DFT results

Within optB86b-vdW on r2SCAN geometries, Ni diffusion by exchange with a vacancy in palladium silicide (Pd2Si) in P-62m, no. 189 (Pd-site substitutional–vacancy pair, vacancy also on the Pd site) (remark: not checked against measurements) is found to have a solute–vacancy binding enthalpy at 0 K (positive when the pair is bound) of 0.08 eV.